Simulation summary

Within rev-vdW-DF2, the elementary step CCHOH* + * → CHC* + OH* on Ru(0001) (remark: not checked against measurements) is found to have a reaction energy (each species adsorbed separately) of -0.53 eV.